Simulation summary

Calculations on a sheet of Ga3Te2Se with PBE0@PBE (remark: doubtful) yield an ionization potential of 5.9 eV.